HSE06 run on Cs(H3PO4)(H2PO4) (#14) finished: theoretical band gap = 7.45 eV
HSE06 run on MoP2O7 (#14) finished: size of the largest magnetic moment inside any molybdenum atomic sphere = 1.11 μ_B
r2SCAN+U run on KSrMoF6 (P-31c) finished: magnetic polarization J = 0.22 T
r2SCAN run on Sc2Se3 (#15) finished: effective mass of holes at 3° to the c-axis = 0.24 m₀, hole mass along the b-axis = 0.57 m₀, hole effective mass at 3° from the normal to the bc plane = 0.80 m₀
r2SCAN run on TiFe6Si6 (#191) finished: elastic constant C11 = 323 GPa, elastic constant C12 = 84.0 GPa, elastic constant C13 = 76.6 GPa, elastic constant C33 = 418 GPa, elastic constant C44 = 108 GPa
r2SCAN run on Mn2WAl (Fm-3m) finished: mean Bader charge on manganese atoms = -0.08 e, mean Bader charge on tungsten atoms = -0.66 e, mean Bader charge on aluminum atoms = 0.81 e
r2SCAN+rVV10 run on C4H12CoN2O6S2 (P21/c) finished: theoretical minimum direct energy gap = 1.96 eV
r2SCAN run on W5NiIr6 (Immm) finished: mean Bader atomic volume of tungsten = 12.9 Å3, mean Bader atomic volume of nickel = 10.6 Å3, mean Bader atomic volume of iridium = 16.5 Å3
r2SCAN run on LaAu7Zn5 (Imm2) finished: hyperbolic window width = 0.00 eV, mean imaginary part of the interband dielectric function from 800 to 2500 nm = 62
r2SCAN run on ZrNb3C4 (#65) finished: ε″ (interband, 0.5 eV) = 54, ε″ (interband, 0.75 eV) = 20, ε″ (interband, 1 eV) = 12, ε″ (interband, 1.25 eV) = 11, ε″ (interband, 1.5 eV) = 10, ε″ (interband, 2 eV) = 9.0
r2SCAN + spin-orbit coupling run on VCo2Cu (#225) finished: orbital moment of Co for c-axis magnetisation = 0.051 μ_B, orbital moment per Co atom (M ∥ a) = 0.053 μ_B
r2SCAN run on BaNd2O4 (#62) finished: elastic constant C11 = 131 GPa, elastic constant C12 = 69.9 GPa, elastic constant C13 = 53.6 GPa, elastic constant C22 = 230 GPa, elastic constant C23 = 84.4 GPa, elastic constant C33 = 175 GPa